First-principles data

| formula | symmetry | system | functional | result |
|---|---|---|---|---|
| titanite-type CaAlSiO4F | - | T/K = 600 | r2SCAN meta-GGA | median mean free path of heat-carrying phonons 4.1 nm; median group velocity of heat-carrying phonons 3.8 km/s; median τ_ph (heat carriers) 1.2 ps |
| BaHo2CuO5 | Pnma | at 300 K | r2SCAN meta-GGA | 50% thermal conductivity accumulation frequency 50 cm^-1; 90% thermal conductivity accumulation frequency 141 cm^-1 |
| Mg2Si2AsP3 | C2 | electrons | r²SCAN with spin–orbit coupling | peak thermoelectric power factor per relaxation time at room temperature 5.2 ×10¹⁰ W/(m K² s); peak thermoelectric power factor per relaxation time at 600 K 19 ×10¹⁰ W/(m K² s); peak thermoelectric power factor per relaxation time at 900 K 38 ×10¹⁰ W/(m K² s) |
| monoclinic Mg5CdS6 | C2/m | - | r2SCAN meta-GGA | hole Fröhlich coupling constant 1.96; E_b (hole polaron) 92 meV; effective mass of the hole polaron 1.0 m₀; effective LO phonon energy ħω_LO 46 meV |